DFT results

crystal & symmetry & system & method & remark & substitutional energy [eV] \\
\hline
trigonal Ge & #164 & substitutional P (P$_\text{Ge}$), on 1 of 36 sublattice sites & PBEsol & - & 0.33 \\
AgAl5 & P2/m & Ti substituting for Al (next to 1 Ag and 11 Al), 1 in 30 & LDA & doubtful & -0.92 \\
AlNbO4 & Cmmm & F substituting for O (next to 1 Al and 2 Nb), 1 in 16 & LDA & - & -0.20 \\
cubic Ti$_{4}$CN$_{3}$ & #221 & F substituting for C (F$_\text{C}$), on 1 of 4 sublattice sites & SevenNet-0 (machine-learned potential) & - & -1.64 \\
monoclinic Hf$_{3}$CN$_{2}$ & #15 & F substituting for N (F$_\text{N}$) (site 1 of 2), on 1 of 12 sublattice sites & r²SCAN & doubtful & 0.63 \\
alpha-Mn$_{3}$O$_{4}$ & - & B substituting for O (B$_\text{O}$), on 1 of 16 sublattice sites & PBE & not the ground state & 4.54 \\
orthorhombic ordered Ta$_{0.5}$Nb$_{0.5}$N & #25 & P substituting for N (P$_\text{N}$) (next to 2 Nb and 4 Ta), on 1 of 16 sublattice sites & PET-OMAD-S (machine-learned potential) & - & 2.83 \\
rhombohedral AlBN$_{2}$ & #160 & C substituting for N (C$_\text{N}$) (site 4 of 4), on 1 of 16 sublattice sites & PBE & - & 3.36 \\
trigonal Cd$_{5}$ZnSeTe$_{5}$ & #156 & Sb substituting for Te (Sb$_\text{Te}$) (site 4 of 5), on 1 of 15 sublattice sites & AM05 & doubtful: it includes the strain energy of another functional's geometry & 1.59 \\
tetragonal ordered Sc$_{0.25}$Ga$_{0.5}$Al$_{0.25}$N & #111 & Pb substituting for Ga (Pb$_\text{Ga}$), on 1 of 8 sublattice sites & PBEsol & - & 3.63 \\
trigonal ordered CdS$_{0.5}$Se$_{0.5}$ & #156 & Sb substituting for Se (Sb$_\text{Se}$) (site 1 of 3), on 1 of 9 sublattice sites & PBEsol & - & 2.21 \\
hexagonal ordered Ge$_{1.5}$Si$_{1.5}$N$_{4}$ & #174 & O substituting for N (O$_\text{N}$) (next to 2 Ge and 1 Si), on 1 of 16 sublattice sites & r²SCAN & doubtful: it includes the strain energy of another functional's geometry & 0.21 \\
MnAl12 & Im-3 & Si substituting for Al, 1 in 24 & PBEsol & - & 0.15 \\
tetragonal HgInGaTe$_{4}$ & #82 & Si substituting for In (Si$_\text{In}$), on 1 of 5 sublattice sites & r²SCAN & doubtful & 1.78 \\
monoclinic ordered AlP$_{0.5}$As$_{0.5}$ & #8 & Ga substituting for Al (Ga$_\text{Al}$) (next to 1 As and 3 P), in-plane biaxial strain of -3.6%, (11$\bar{2}$0) orientation (pseudocubic {110}), 1-in-18 substitution & LDA & doubtful: it includes the strain energy of another functional's geometry & 0.42 \\
orthorhombic CdB$_{4}$Sn & #47 & Al substituting for Cd (Al$_\text{Cd}$), on 1 of 4 sublattice sites & PBEsol & - & -0.83 \\
rhombohedral ordered Sn$_{0.125}$Si$_{0.875}$ & #146 & Sb substituting for Sn (Sb$_\text{Sn}$), on 1 of 4 sublattice sites & r²SCAN & - & 0.28 \\
trigonal ordered Hf$_{0.5}$Ti$_{0.5}$S$_{2}$ & #156 & vanadium substituting for Ti, on 1 of 4 sublattice sites & LDA & doubtful: it includes the strain energy of another functional's geometry & 1.76 \\
cubic ordered LiZnAs$_{0.75}$P$_{0.25}$ & #215 & Si substituting for P (Si$_\text{P}$), on 1 of 4 sublattice sites & PBE+D3 & doubtful: it includes the strain energy of another functional's geometry & 1.60 \\
Sn4Si4C5Ge3 & Pm & N substituting for C (next to 2 Si and 2 Sn), 1 in 10 & r²SCAN+rVV10 & doubtful: it includes the strain energy of another functional's geometry & -0.71 \\
rhombohedral ordered Ga$_{1.5}$Al$_{0.5}$O$_{3}$ & #146 & Zn substituting for Ga (Zn$_\text{Ga}$) (site 1 of 3), on 1 of 12 sublattice sites & PBEsol & doubtful: it includes the strain energy of another functional's geometry & 3.05 \\
hexagonal CaCuP & #194 & Hg substituting for Cu (Hg$_\text{Cu}$), on 1 of 8 sublattice sites & vdW-DF2 & doubtful: it includes the strain energy of another functional's geometry & 1.78 \\
orthorhombic W$_{2}$MoSi$_{6}$ & #21 & vanadium substituting for Mo, on 1 of 4 sublattice sites & PBEsol & - & -0.25 \\
Fe7Co & Im-3m & Mn substituting for Co, 1 in 4 & PET-OMat-S (machine-learned potential) & - & 0.45 \\